First-principles data

Task: estimate the r2SCAN+rVV10 result for C12H14Cl2N2Pd (P-1, #2).
Answer: calculated E_g 2.76 eV

Task: estimate the DFT-HSE06 result for melilite-type Ba2ZnGe2O7.
Answer: calculated E_g 5.04 eV

Task: estimate the DFT-HSE06 result for C13H14N2O (P-1, #2).
Answer: calculated E_g 2.59 eV

Q: What does DFT-HSE06 give for LiIrPbH6 (F-43m, #216)?
A: The calculated E_g is 2.80 eV.